We ran r2SCAN+rVV10 on RbSH·H2O in Cmc21, #36 and found that its average partial charge on rubidium by Bader partitioning is 0.86 e, its average partial charge on oxygen by Bader partitioning is -1.28 e, its average partial charge on hydrogen by Bader partitioning is 0.35 e and its average partial charge on sulfur by Bader partitioning is -0.65 e.
When MnMoN2 in P63/mmc is calculated with r²SCAN, the average partial charge on manganese by Bader partitioning is 1.40 e, the average partial charge on molybdenum by Bader partitioning is 1.68 e and the average partial charge on nitrogen by Bader partitioning is -1.54 e.
When Na2Cu(CO3)2·3H2O in P21/c, #14 is calculated with r2SCAN+U+rVV10, the average partial charge on sodium by Bader partitioning is 0.89 e, the average partial charge on copper by Bader partitioning is 1.25 e, the average partial charge on hydrogen by Bader partitioning is 0.62 e, the average partial charge on carbon by Bader partitioning is 2.35 e and the average partial charge on oxygen by Bader partitioning is -1.28 e.
We ran r²SCAN on HfFe3Zn9 intermetallic in C2/m, #12 and found that its average partial charge on hafnium by Bader partitioning is 1.55 e, its average partial charge on iron by Bader partitioning is -0.06 e and its average partial charge on zinc by Bader partitioning is -0.15 e.
When W3Cr3B4 in Amm2 is calculated with r²SCAN, the average partial charge on tungsten by Bader partitioning is 0.74 e, the average partial charge on chromium by Bader partitioning is 0.68 e and the average partial charge on boron by Bader partitioning is -1.07 e.
We ran r²SCAN on K2ZrF6 (potassium fluorozirconate) in Cmcm, #63 and found that its average partial charge on potassium by Bader partitioning is 0.90 e, its average partial charge on zirconium by Bader partitioning is 2.88 e and its average partial charge on fluorine by Bader partitioning is -0.78 e.
When SrRh6Sn3Si (strontium rhodium tin silicide) in P-6m2, #187 is calculated with r²SCAN, the average partial charge on strontium by Bader partitioning is 1.35 e, the average partial charge on rhodium by Bader partitioning is -0.56 e, the average partial charge on tin by Bader partitioning is 0.37 e and the average partial charge on silicon by Bader partitioning is 0.92 e.
When ScCo4Ge2 in P42/mnm is calculated with r²SCAN, the average partial charge on scandium by Bader partitioning is 1.58 e, the average partial charge on cobalt by Bader partitioning is -0.10 e and the average partial charge on germanium by Bader partitioning is -0.60 e.
When La8Ag2Al intermetallic in C2/m, #12 is calculated with r²SCAN, the average partial charge on lanthanum by Bader partitioning is 0.68 e, the average partial charge on silver by Bader partitioning is -1.81 e and the average partial charge on aluminum by Bader partitioning is -1.82 e.
When LaY4As5 (lanthanum yttrium arsenide) in C2/m, #12 is calculated with r2SCAN+rVV10, the average partial charge on lanthanum by Bader partitioning is 1.65 e, the average partial charge on yttrium by Bader partitioning is 1.83 e and the average partial charge on arsenic by Bader partitioning is -1.79 e.
We ran r²SCAN on La2Y2Pt3 in I213 and found that its average partial charge on lanthanum by Bader partitioning is 1.39 e, its average partial charge on yttrium by Bader partitioning is 1.70 e and its average partial charge on platinum by Bader partitioning is -2.06 e.
When C9H9F3N4O4 in P-1 is calculated with r2SCAN+rVV10, the average partial charge on carbon by Bader partitioning is 1.14 e, the average partial charge on hydrogen by Bader partitioning is 0.21 e, the average partial charge on oxygen by Bader partitioning is -1.23 e, the average partial charge on nitrogen by Bader partitioning is -1.31 e and the average partial charge on fluorine by Bader partitioning is -0.67 e.